First-principles data

Formula & System & Theory & Remark & Adsorption energy E_ads (negative = exothermic) [eV] \\
\hline
NF3 adsorbed on bare α-quartz SiO2(0001), closed by siloxane bridges & coverage 0.70 per nm², intact & RPBE-D3//r²SCAN+rVV10 & not checked against measurements & -0.10 \\